DFT results

rutile-type NiF$_2$, -0.8% isotropic strain within the (001) plane
functional: PET-OMat-S (machine-learned potential)
energy relative to the unstrained cell: 0.803 meV/atom
mean in-plane stress, positive in tension: -1.409 GPa

Hf$_4$CN$_3$ (Cmmm), +2% isotropic strain within the (100) plane
functional: PET-OMAD-S (machine-learned potential)
energy relative to the unstrained cell: 14.04 meV/atom
mean in-plane stress, positive in tension: 9.383 GPa